GFN1-xTB (tight binding) gives GeSi<sub>5</sub>N<sub>8</sub> in Pm (+3.38% shear strain between [001] and [010]) a conduction-band effective mass of 0.89 mₑ.

PBE gives Ba<sub>3</sub>SiSe in P3m1 (remark: doubtful) a conduction-band effective mass of 0.54 mₑ.

r2SCAN gives cubic MgPb<sub>2</sub>TeO<sub>6</sub> (+0.75% biaxial strain in the (001) plane) a conduction-band effective mass of 0.49 mₑ.

PBEsol gives Sn<sub>2</sub>GeSi<sub>3</sub>N<sub>8</sub> in Pm a conduction-band effective mass of 0.32 mₑ.